DFT results

[GGA-PBEsol] PtNi₂Cu₃(112̄0) surface [P6̄m2, hexagonal], 5.2 Å thin film: calculated bandgap = 0.00 eV
[rev-vdW-DF2] Pt3SeS5 [Cm], sheet, 1 layer: calculated bandgap = 1.72 eV
[optPBE-vdW] Ta₈Rh₂GaSn [P422, tetragonal]: calculated bandgap = 0.00 eV
[HISS] Ta₅Ru₃ [P4/mmm, tetragonal]: calculated bandgap = 0.00 eV
[HSE12] Pb₂CdSe₃(101̄0) surface [P3̄m1, trigonal], 7.3 Å thin film: calculated bandgap = 1.68 eV
[HSE] RuIrCo₃, (010) film, ~7 Å thick, indexed on the ordered crystal's axes, outermost Co replaced by Mn: calculated bandgap = 0.00 eV
[GGA-PBEsol] RhCo4 [I4/mmm], (001) surface, 8.7 Å film: calculated bandgap = 0.00 eV
[HSEsol] Fr₂RbNbTe₄ [I4̄2m, tetragonal]: calculated bandgap = 1.89 eV
[GGA-PBEsol] Zr₃Ru₂Si₄(010) surface [C2/m, monoclinic], 4.0 Å thin film: calculated bandgap = 0.00 eV
[LC-ωPBE] Pb₃Cd₂S₅ [C2/m, monoclinic]: calculated bandgap = 5.87 eV
[HSE] CsSnS₃(110) surface [P1̄, triclinic], 14.4 Å thin film: calculated bandgap = 3.02 eV [measured: bulk CsSnS3 (triclinic, P-1): band gap 2.44 eV]
[r²SCAN] Pd₂Au₂AgCu₂ [C2/m, monoclinic]: calculated bandgap = 0.00 eV
[HSE] CrClBr₂ [C2/m, monoclinic]: calculated bandgap = 2.95 eV
[r²SCAN] Ti4IrRh [P4/mmm], (101) surface, 8.7 Å film: calculated bandgap = 0.00 eV
[HSE] TaCu₅, (101) film, thickness ≈ 10 Å, indexed as {301} in the underlying tetragonal cell, Rh substituted for the outermost Cu: calculated bandgap = 0.00 eV
[HSE] Pd₃PtSi₈ [C2/m, monoclinic]: calculated bandgap = 0.00 eV